DFT results

AsCd2Cl (P3m1), -2% uniaxial strain along [0001]
functional: DFT (PBEsol)
average Poisson strain: 0.361 %

MgCdSnGeO6 (R3), +1% uniaxial strain along [1-100]
functional: DFT (PBEsol)
average Poisson strain: -0.304 %

CaCdGeP2 (P6_3mc), -2% uniaxial strain along [11-20]
functional: DFT (PBEsol)
average Poisson strain: 0.612 %

C8Si7Sn (P3m1), -3% uniaxial strain along [11-20]
functional: DFT (PBE)
average Poisson strain: 0.440 %

C3Mo2SiZr2 (P6_3mc), -2% uniaxial strain along [0001]
functional: r2SCAN meta-GGA
average Poisson strain: 0.618 %

Ca3Hg2Sn2Sr (P-4m2), +1.5% uniaxial strain along [001]
functional: DFT (PBE)
average Poisson strain: -0.266 %

lead zirconate titanate 50/50 (R3m), -3% uniaxial strain along [0001]
functional: DFT (PBEsol)
average Poisson strain: 0.735 %

gallium monoselenide (I4/mcm), -2.4% uniaxial strain along [110]
functional: r2SCAN meta-GGA
average Poisson strain: 0.519 %